Calculated properties

* α-cristobalite SiO2(101) with 4.9 single silanols per nm², band of the O-C stretch of CH3 bonded to O (the 3rd highest in wavenumber of 3 such; one mode per cell) at the reacting site after the step O-H* + Hf(OMe)4 → O-Hf(OMe)3* + MeOH, 1.6 nm² cell: PBEsol (remark: the product may have lower forms) ⟨d⟩ of the stretching bonds 1.422 Å